First-principles data

crystal  case  functional  remark  defect-induced band shift relative to the Fermi level in cation plane 7 [eV]  defect-induced band shift relative to the Fermi level in cation plane 8 [eV]
short-circuited Mo(110)/Pca2_1-Hf0.5Zr0.5O2(001)/Mo(110) heterostructure  8 cation planes thick, ordered alloy, bcc Mo strained to fit the film, abrupt single-domain model, polarization counted from cubic fluorite, polarized from bottom to top, with one O moved from the film's outermost layer into the electrode at the top interface, one per 79 Å², neutral cell, planes counted from the interface that the polarization points away from  r²SCAN+rVV10  not checked against measurements  0.05  0.04